| Compound | Symmetry | System | Functional | Remark | Result |
|---|---|---|---|---|---|
| pristine tungsten (110) substrate | - | C atom (bonded to H, 2 C and Ru; C-C 1.41 to 1.43 Å, C-Ru 2.32 Å; one of 2 alike) of intact adsorbed Ru(EtCp)2, coverage 0.88 per nm² | RPBE ΔSCF on r2SCAN+rVV10 geometries | not checked against measurements; partly dissociated, with a bond stretched by over 18% | core-level C 1s binding-energy shift (relative to C bonded to H, 2 C and Ru in gaseous Ru(EtCp)2, 1.43, 1.43 and 2.18 Å from its heavy neighbours, after adding the adsorbate-free surface's work function) -0.47 eV |
| gas-phase ion-pair formation e⁻ + GeMe2F → GeMeF⁺ + CH3⁻ + e⁻ | - | - | r2SCAN-D4//ωB97X-D3(BJ) | not checked against measurements | thermochemical threshold energy at 0 K 10.65 eV |
| the reaction C2H5* + O* → CH3CH* + OH* on Ru(10-15) | - | - | RPBE//rev-vdW-DF2 | - | activation barrier from the separately adsorbed reactants 1.81 eV |
| O vacancy near the interface of SiO2 on Si(001) under 1.5% biaxial tension | - | 2.7 Å into the amorphous SiO2 from interface 1, at a site bonded to 2 Si | HSE06 | one site in one model; one charge is only metastable; this method missed its lab check; includes rebonding | mass-weighted displacement ΔQ between the charge states (+1/0) 13.0 amu^½ Å |
| (-111) face of bare monoclinic HfO2 | - | ordered monolayer of the thiol C12H10S (R-SH → RS* + H*, R = biphenyl-4-yl, H* on a surface anion), 4.58 molecules per nm², 2 per cell | optB88-vdW on rev-vdW-DF2 geometries | this kind of calculation missed its lab check; such changes were mostly too negative; protons moved, so the layer isn't quite the equation's product | change in work function on coating (the step in the vacuum level, with no band bending) -1.15 eV |
| bare Cu(111) surface versus a methylated amorphous SiO2 surface used to model SiOCH, with 2.8 Si-CH3 and 1.4 OH per nm² | - | initial uptake of bis(cyclopentadienyl)ruthenium after the inhibitor 3-hexyne (100 Pa; a full layer wherever it stays), precursor at 10 Pa | transition-state theory on rev-vdW-DF2//r2SCAN+rVV10 (no better than guessing on published processes) | this method missed its lab check on sticking probabilities; first steps on ideal surfaces, not a film's selectivity; one patch of a glass that a learned potential made; the slab may have a lower form; this approach missed its lab check on selectivity; uptake on Cu(111) is rough; uptake on SiOCH may be too low | log10 of the uptake rate on Cu(111) over that on SiOCH (150 °C) 14.1; log10 of the uptake rate on Cu(111) over that on SiOCH (250 °C) -0.2; log10 of the uptake rate on Cu(111) over that on SiOCH (350 °C) 8.5 |
| amorphous 3:1:2 indium-gallium-zinc oxide | - | Zn atom (bonded to 4 O; 3.00 Å from the defect) at an O vacancy holding one H (charge -1; as H on metal; the missing O was bonded to 2 In and 2 Zn; nearest metals In at 1.3 Å, In at 1.7 Å, In at 2.8 Å, Zn at 3.8 Å and Ga at 3.8 Å) | LAK on r2SCAN geometries | such values missed their lab check; a learned potential made the glass; metals trap two of the electrons, and in HSE06 such forms are almost never as stable as charge +1 | quadrupole coupling C_Q of ⁶⁷Zn -10.5 MHz |
| RuAl | Pm-3m | Mo randomly substituted for Al, 11.8 per 100 lattice sites, or 24% of the Al sites, atoms at rest, averaged over directions | LDA + Kubo-Greenwood on PBEsol geometries | not checked against measurements | residual resistivity 134 μΩ cm; residual resistivity per defect concentration 11 μΩ cm per % of sites |
| aqueous Al-Sb scission with HCl as the etching species (Al(OH)2(H2O)-SbH2 cluster for AlSb) | - | 3 further explicit waters, etchant at 1 mol/L, its parts already together, a path on which the metal first binds the new group | r2SCAN-D4/SMD//B3LYP-D4 | this method missed its lab check; the metal has fewer neighbors than in many solids, so may react far more easily than its film; the metal may hold too few waters; ωB97M-V's barriers on metals are below measured ones | Gibbs energy barrier at 25 °C (largest rise from the reactants or any minimum reached first) 31.5 kJ/mol; log10 of the Eyring rate per bond in s⁻¹ (25 °C, 1 mol/L of preassociated etchant) 7.3 |
| antipolar orthorhombic (Pbca) HfO2 doped with 3.12 cat.% Ba, charge-compensated by oxygen vacancies on 1.56% of the O sites | - | clamped to the polar phase's (001) plane at +1% biaxial strain, in its own lowest orientation, one quasi-random Hf31BaO63 cell | LDA | not checked against measurements | shortest edge of the pseudocubic cell 4.927 Å; middle edge of the pseudocubic cell 5.028 Å; longest edge of the pseudocubic cell 5.254 Å |
| gaseous PCl2(SH) | - | name: dichloro(sulfanyl)phosphine | B2GP-PLYP-D3(BJ)//ωB97X-D3(BJ) | not checked against measurements | vertical ionization energy 9.77 eV; adiabatic ionization energy 9.17 eV; adiabatic electron affinity 1.43 eV; anion vertical detachment energy 3.29 eV |
| amorphous In-Ga-Zn oxide (In:Ga:Zn = 5:1:3) | - | Zn atom (bonded to 4 O and 1 H; to 4 O without the defect; 1.94 Å from the defect) at interstitial H (charge -1; as H on metal; nearest metals Zn at 1.7 Å, Zn at 1.8 Å, Zn at 1.9 Å, In at 3.3 Å and In at 3.3 Å) | r2SCAN | such values missed their lab check; a learned potential made the glass; usually not the lowest form at this charge | quadrupole coupling C_Q of ⁶⁷Zn 12.5 MHz; field-gradient asymmetry η 0.46 |
| gaseous RuH(PF3)2⁻ | - | singlet, anion of: hydridobis(trifluorophosphine)ruthenium | r2SCAN-D4//ωB97X-D3(BJ) | - | electronic energy of the triplet relative to the singlet 0.40 eV |
| amorphous Si3N4 with 4.3×10¹⁴ cm⁻² NH2 and 4.3×10¹⁴ cm⁻² NH | - | reaction [CH2O3S]H* + RuO4 → [CH2O3S]ORuO2(OH)* at a full inhibitor layer of methanesulfonic acid (bound by MeSO3H + NH2* → CH3SO3* + NH3; 3.4 per nm²), 1.16 nm² cell | r2SCAN+rVV10 | not checked against measurements; an unconfirmed saddle; its edge-sharing tetrahedra may be unusually reactive; one patch of a glass that a learned potential made; the slab has a lower form | transition-state energy (relative to the separated reactants) 1.14 eV; activation barrier (from the adsorbed state) 1.78 eV |
| the gas-phase reaction Fe(PF3)4 → Fe(PF3)3 + PF3 | - | - | a collision-limit estimate on r2SCAN-D4//PBE0-D3(BJ) | not checked against measurements | log10 of an upper bound on the high-pressure rate constant in s⁻¹ (200 °C) 0.9; log10 of an upper bound on the high-pressure rate constant in s⁻¹ (300 °C) 4.1; log10 of an upper bound on the high-pressure rate constant in s⁻¹ (400 °C) 6.3 |
| bond scission of adsorbed BHI that gives BH* and I* on molybdenum (110) | - | - | harmonic transition-state theory on r2SCAN+rVV10//rev-vdW-DF2 | the same calculation in rev-vdW-DF2 missed its lab check on barriers; no saddle, as the path falls straight to the products | log10 of the forward rate constant in s⁻¹ (200 °C) 12.3; log10 of the forward rate constant in s⁻¹ (300 °C) 12.2; log10 of the forward rate constant in s⁻¹ (400 °C) 12.2; log10 of the backward rate constant in s⁻¹ (300 °C, per site at unit coverages) 2.3 |